Computed values

At the r2SCAN meta-GGA level, a (100)-oriented V3As2 surface in P4/m, no. 83 (As termination above V (out of VAs) and V and, on the other side, As (out of VAs) termination above V, V, As, 2 V, As, V, V, As, VAs and V) shows a mean surface energy of 1.41 J/m² and a mean tensile surface stress averaged over directions of 1.2 N/m.

According to r²SCAN+rVV10, the (133) surface of SeS in Fddd (ending in SeS over SeS and SeS) has an outer atoms move out from slab middle (S) of -0.61 Å and an outer atoms move out from slab middle (Se) of -0.37 Å.

According to r²SCAN+rVV10 with HSE06 band edges, a tellurium vacancy defect in Bi2O2(TeO3) in Aem2, no. 39 (Δμ at the growth limit of lowest defect ΔHf) (remark: further charges may be stable) has a formation energy with Fermi level at valence band top (charge +2) of 2.41 eV, a formation energy with Fermi level at valence band top (charge +1) of 3.64 eV, a formation energy with Fermi level at valence band top (charge 0) of 5.13 eV, a formation energy with Fermi level at valence band top (charge -1) of 6.40 eV, a formation energy with Fermi level at valence band top (charge -2) of 8.01 eV and a formation energy with Fermi level at valence band top (charge -4) of 11.17 eV.

At the r2SCAN meta-GGA level, a (100)-oriented SrCu2Ga5 surface in Immm, no. 71 (SrCu2Ga5 termination above SrCu2Ga5) shows an outer atoms move out from slab middle (Sr) of 0.09 Å, an outer atoms move out from slab middle (Ga) of 0.07 Å and an outer atoms move out from slab middle (Cu) of -0.09 Å.

At the HSE06 hybrid DFT level, silicon-site phosphorus adjacent to a silicon vacancy defect in zinc-blende Si0.5Ge0.5 (ordered mixed crystal) (remark: P_Si–v_Si(+1) can rearrange into a lower defect; P_Si–v_Si can rearrange into a lower defect; shallow levels aren't counted) shows a highest stable charge of 1 e.

At the HSE06 hybrid DFT level, VSe2 in Fmm2, no. 42 shows a calculated layer band gap of 0.93 eV.

At the r2SCAN meta-GGA level, a (110)-oriented V-phase Sc2AlSi2 surface (a half-occupied layer of Al termination above Sc) shows a surface energy of 1.48 J/m².

At the r²SCAN+rVV10 level, a (110)-oriented chalcopyrite ZnSnAs2 surface (As termination above ZnSn, from the bulk band edges) shows an electron affinity of 4.67 eV.

At the r²SCAN with HSE06 band edges level, magnesium-site aluminum in BaMgO2 in P4/nmm, no. 129 (Δμ at the growth limit of lowest defect ΔHf) shows a formation energy with Fermi level in mid gap of -1.17 eV.

At the DD-RSH-CAM level, oxygen-site fluorine in Sr3O(CO4) in I4/mcm, no. 140 (4c lattice site at (0, 0, 0) in reduced coordinates) (remark: further charges may be stable) shows a transition level above valence band (+1/0) of 7.28 eV and a transition level below conduction band (+1/0) of 1.09 eV.

According to r²SCAN+rVV10, a neutral tellurium vacancy defect in Pb3SnTe4 in Pm-3m, no. 221 (3d position, fractional coordinates 0.5, 0, 0, Te-rich chemical potential) has a change of net moment of 0.0 μB.

According to r2SCAN meta-GGA, zinc-site aluminum adjacent to zinc-site magnesium in ZnO has a lowest energy found relative to the nearest pair (charge +1, 4.56 Å apart) of -0.01 eV.

According to r2SCAN meta-GGA, a (010)-oriented Cu3Nb(PO4)4 surface in Pm, no. 6 (2 O termination above Cu2P2O4) has a work function of 7.95 eV.

At the r2SCAN meta-GGA level, a pair of Al_W and W_Al antisite defects in WAl5 in P6322, no. 182 (charge: 0) shows an energy to exchange two nearby atoms of 2.36 eV.

According to r²SCAN+rVV10 with HSE06 band edges, In vacancy in Ba4In2Te2Se5 in P4/mbm (in the growth that favours it most) has a formation energy with Fermi level at valence band top (charge -3) of 5.47 eV.

According to HSE06 hybrid DFT, hafnium-site aluminum adjacent to hafnium-site strontium in HfO2 in Pca21, no. 29 has a net spin moment (charge -3) of 0 μB.

At the CCSD(T) embedded in RPA+ level, B migration by the interstitial mechanism in Si (diamond-cubic, charge +1) shows a migration barrier (in all three dimensions) of 0.78 eV.

According to r²SCAN+rVV10, a (01-111)-oriented PtSe surface in R-3m, no. 166 (Se (out of PtSe) termination above PtSe, PtSe, Pt (out of PtSe) and PtSe) has a surface energy of 0.72 J/m².

At the r2SCAN meta-GGA level, a (010)-oriented Ge(TeO3)2 surface in P21/c, no. 14 (O termination above O, TeO and Ge, from the bulk band edges) shows an electron affinity of 3.87 eV.

According to r2SCAN meta-GGA, a (0001)-oriented BiScWO6 surface in P-31c, no. 163 (a half-occupied layer of Bi termination above 3 O) has an outer atoms move out from slab middle (Bi) of -0.36 Å.

At the r²SCAN+U level, a substitutionally disordered alloy of GdTi0.5Cr0.5O3 in Pnma, no. 62 shows a mean nearest neighbour distances (Ti–O) of 2.04 Å and a mean nearest neighbour distances (Cr–O) of 2.00 Å.

According to r2SCAN meta-GGA, a (110)-oriented Ca2Fe7O11 surface in C2/m, no. 12 (Ca termination above FeO, from the bulk band edges) has an electron affinity of 2.86 eV.

At the r²SCAN+rVV10 level, Ca4AgN in Cmcm shows an exfoliation energy of 57.6 meV/Å², an exfoliation energy of 159 meV/atom, an exfoliation energy from a better stacking of 66.4 meV/Å², a layer states at Fermi level of 0.44 per eV per atom and a layer work function of 3.05 eV.

At the HSE06 hybrid DFT level, boron-site magnesium adjacent to nitrogen-site oxygen in c-BN shows a net spin moment (charge 0) of 0 μB.

At the HSE06 hybrid DFT level, interstitial H in AgNiSbS3 in P212121 shows a transition level above valence band (+1/-1) of 1.25 eV and a transition level below conduction band (+1/-1) of 0.47 eV.

According to r2SCAN meta-GGA, TaSiAs in P4/nmm, no. 129 has a nearest neighbours (Si–Si) of 2.48 Å, a nearest neighbours (Ta–Si) of 2.66 Å and a nearest neighbours (Ta–As) of 2.69 Å.

At the HSE06 hybrid DFT level, O on As's site next to Si on As's site in zinc-blende GaAs in F-43m shows a binding energy (positive if they attract) (O_As(+1) + Si_As(-1) → O_As–Si_As(0)) of 0.40 eV.

At the r2SCAN meta-GGA level, a (010)-oriented Dy3InS6 surface in Pnnm, no. 58 (Dy termination above S and S) (remark: 4f levels left out) shows a filled surface states above valence top of 0.70 eV and a tensile surface stress averaged over directions of 0.4 N/m.

At the r2SCAN meta-GGA level, a (0001)-oriented EuAgP surface in P63/mmc, no. 194 (a half-occupied layer of Eu termination above AgP) shows a work function of 2.43 eV.

According to r2SCAN meta-GGA, the (111) surface of Fe2VGa in Fm-3m (ending in V over Fe) has a work function of 3.75 eV.

Experiment gives WS2 (P63/mmc) a cohesive energy of 5.78 eV per atom, a density of 7.6 g/cm³ and a formation enthalpy of -259.4 kJ/mol, or -0.8962 eV/atom (C7, 298.15 K). According to r²SCAN+rVV10, 2H-WS2 in P63/mmc, no. 194 has an energy above hull of 0.0 meV/atom, a cohesive energy of 5.77 eV/atom, a density of 7.58 g/cm³ and a formation energy with spin-orbit coupling of -0.892 eV/atom.

At the HSE06 hybrid DFT level, silicon-site boron adjacent to carbon-site oxygen in 4H-SiC shows a binding energy (positive if they attract) (Fermi level at the valence band's top) of 2.18 eV, a binding energy (positive if they attract) (Fermi level at mid-gap) of 2.48 eV, a binding energy (positive if they attract) (Fermi level at the conduction band's bottom) of 0.92 eV and a binding energy (positive if they attract) (between neutral defects) of 3.76 eV.